Simulation summary

- B2CTe (#160): rVV10 frequency of the lowest Γ-point optical mode (negative values denote imaginary frequencies) 147.3 1/cm
- CdHg2Zn3Se6 (Cm): MACE-MPA-0 (machine-learned potential) frequency of the lowest Γ-point optical mode (negative values denote imaginary frequencies) 27.35 1/cm
- InScN2 (#12): GGA-PBEsol frequency of the lowest Γ-point optical mode (negative values denote imaginary frequencies) 124.6 1/cm
- SrBaF4 (#166): PET-MAD-S 1.6 (machine-learned potential) frequency of the lowest Γ-point optical mode (negative values denote imaginary frequencies) 81.29 1/cm
- ZnMg4O5 (#87): GGA-PBEsol frequency of the lowest Γ-point optical mode (negative values denote imaginary frequencies) 195.5 1/cm, mean electronic dielectric constant ε∞ 3.540, zero-frequency electronic refractive index (directional average) 1.881, extraordinary minus ordinary refractive index 0.021
- ZnBeCaGe2 (#129): PET-MAD-S 1.6 (machine-learned potential) frequency of the lowest Γ-point optical mode (negative values denote imaginary frequencies) 57.78 1/cm
- Ga2InSb3 (#119): DFT-LDA frequency of the lowest Γ-point optical mode (negative values denote imaginary frequencies) 41.92 1/cm
- Ru2NbTi (#123): PET-OMat-S (machine-learned potential) frequency of the lowest Γ-point optical mode (negative values denote imaginary frequencies) 136.2 1/cm
- InAlAsBi (#160): PET-OMAD-S (machine-learned potential) frequency of the lowest Γ-point optical mode (negative values denote imaginary frequencies) 35.61 1/cm
- Bi3Pd2Pt (#167): PET-OMAD-S (machine-learned potential) frequency of the lowest Γ-point optical mode (negative values denote imaginary frequencies) 51.91 1/cm
- B4N2PAs (#156): GGA-PBE frequency of the lowest Γ-point optical mode (negative values denote imaginary frequencies) 126.5 1/cm
- W4Ti (#166): EAM (force field) frequency of the lowest Γ-point optical mode (negative values denote imaginary frequencies) 136.6 1/cm